Simulation summary

We ran HSEsol on GaAlB₂As₄ (Amm2, no. 38) and found that its calculated band gap is 1.31 eV. We ran CAM-B3LYP on LaTaO4 (Cmc21) (-1% uniaxial strain along [010]) and found that its calculated smallest direct gap is 8.091 eV. We ran DFT (r2SCAN) on ordered Sc₀.₅In₀.₅N (Pmm2, no. 25) (remark: without LO-TO splitting) and found that its highest zone-center phonon is 619 cm⁻¹. When Rh2CuGe (P4/mmm) is calculated with DFT (LDA) (remark: doubtful: it includes the strain energy of another functional's geometry), the formation energy is -0.30 eV per atom. When YScSeS (Pm, no. 6) is calculated with BEEF-vdW, the calculated band gap is 0.00 eV. When NbWMoC₃ (Amm2, no. 38) is calculated with DFT-PBEsol, the bulk modulus is 351 GPa. We ran DFT (r2SCAN) on In₂SbBi (I4̄2d, no. 122) and found that its density is 6.313 g/cm³, its mean distance to the nearest neighbour is 2.865 Å, its lattice constant a is 6.658 Å, its lattice constant c is 13.30 Å and its mean distance from the Sb site to its 4 nearest neighbours is 2.848 Å. When Zr₂PdNiCu₂In₂ (P4̄m2, no. 115) is calculated with DFT-PBEsol, the elastic constant C33 is 179.1 GPa, the elastic constant C44 is 79.26 GPa, the Poisson's ratio (Hill average) is 0.342, the longitudinal speed of sound in a polycrystal is 4.863 km/s, the transverse speed of sound in a polycrystal is 2.385 km/s and the elastic Debye temperature is 315.7 K. When CsAlTe2 (C2/c) is calculated with r²SCAN+D3(BJ), the lowest optical phonon at the zone centre (negative if imaginary) is 24.94 cm⁻¹, the mean electronic relative permittivity is 4.498 and the long-wavelength refractive index (mean over directions) is 2.121. When CaAg₄Sb₂ (R3̄m, no. 166) is calculated with MACE-MPA-0 (machine-learned potential), the formation energy is -0.28 eV per atom. When ScCu₃Al₂O₆ (P3̄m1, no. 164) is calculated with PET-MAD-S 1.6 (machine-learned potential), the lowest optical phonon at the zone centre (negative if imaginary) is 52.04 cm⁻¹. We ran PBEsol+D3(BJ) on Mg3PBr3 (Pm) and found that its mean electronic relative permittivity is 3.827 and its long-wavelength refractive index (mean over directions) is 1.956. We ran EAM (force field) on Al₃W₂Mo (P2/m, no. 10) (remark: without LO-TO splitting) and found that its highest zone-center phonon is 292 cm⁻¹. When caesium hexafluoroosmate(V) (R3̄, no. 148) is calculated with DFT-PBEsol, the lowest optical phonon at the zone centre (negative if imaginary) is 41.06 cm⁻¹. In the lab, HfSiO4 (phase not stated) shows an electronic permittivity of 3.8. When zircon-type hafnium orthosilicate is calculated with DFT (r2SCAN), the lowest optical phonon at the zone centre (negative if imaginary) is 144.5 cm⁻¹, the mean electronic relative permittivity is 3.707, the long-wavelength refractive index (mean over directions) is 1.925 and the birefringence (extraordinary less ordinary index) is 0.053. We ran DFT-PBEsol on CsRb₂BiF₆ (R3, no. 146) and found that its lowest optical phonon at the zone centre (negative if imaginary) is 60.02 cm⁻¹, its mean electronic relative permittivity is 2.273, its long-wavelength refractive index (mean over directions) is 1.508 and its birefringence (extraordinary less ordinary index) is -0.015.